Simulation summary

| Compound | Symmetry | System | Theory | Result |
|---|---|---|---|---|
| TaGeSb | - | (100) film, about 7 Å thick (on the ordered crystal's own axes), with V for the outermost Ta | PBEsol+DMFT | largest long-lived d-shell local moment in the paramagnetic state 1.866 μB; largest instantaneous d-electron local moment 2.555 μB |
| MgFe6Ge4 | - | (0001) film, about 13 Å thick (on the ordered crystal's own axes), with Si for the outermost Ge | PBEsol+DMFT | largest long-lived d-shell local moment in the paramagnetic state 1.607 μB; largest instantaneous d-electron local moment 2.248 μB; ratio of the quasiparticle effective mass to the band mass 3.420 |
| FeSi2 | - | (110) thin film, thickness ~8 Å, Cr replacing the outermost Fe atoms | PBEsol+DMFT | largest long-lived d-shell local moment in the paramagnetic state 2.916 μB; largest instantaneous d-electron local moment 3.281 μB |
| cubic Ni4PdPt | F-43m | neutral V_Pd defect, 24-site supercell | PBEsol+DMFT | largest long-lived d-shell local moment in the paramagnetic state 0.646 μB; largest instantaneous d-electron local moment 1.049 μB |
| monoclinic AuV | P21/m | (100) facet, 5.5 Å thick | PBEsol+DMFT | largest long-lived d-shell local moment in the paramagnetic state 0.662 μB; largest instantaneous d-electron local moment 2.065 μB; ratio of the quasiparticle effective mass to the band mass 1.456 |
| CrGaB2O6 | R-3 | - | PBEsol+DMFT | largest long-lived d-shell local moment in the paramagnetic state 2.974 μB; largest instantaneous d-electron local moment 3.101 μB |
| 2H-MoTe2 | - | Al_Mo defect, 1-in-8 replacement | PBEsol+DMFT | largest long-lived d-shell local moment in the paramagnetic state 0.443 μB; largest instantaneous d-electron local moment 1.845 μB |
| ε-Al8Fe5 | - | Pt_Fe defect (12-fold site), 1-in-10 replacement | PBEsol+DMFT | largest long-lived d-shell local moment in the paramagnetic state 1.468 μB; largest instantaneous d-electron local moment 2.121 μB |
| tetragonal Al3Fe4Ge | P4/mmm | - | PBEsol+DMFT | largest long-lived d-shell local moment in the paramagnetic state 0.528 μB; largest instantaneous d-electron local moment 1.703 μB |
| Y2CoAuC | Cmmm | - | PBEsol+DMFT | largest long-lived d-shell local moment in the paramagnetic state 0.184 μB; largest instantaneous d-electron local moment 1.487 μB; ratio of the quasiparticle effective mass to the band mass 1.202 |
| CrPd3Cu3 | - | (0001) film, about 11 Å thick (on the ordered crystal's own axes), with Ti for the outermost Cr | PBEsol+DMFT | largest long-lived d-shell local moment in the paramagnetic state 4.107 μB; largest instantaneous d-electron local moment 4.220 μB |
| CaRhN | P4/mmm | F substituting for N, 1 in 8 | PBEsol+DMFT | largest long-lived d-shell local moment in the paramagnetic state 0.253 μB; largest instantaneous d-electron local moment 1.257 μB |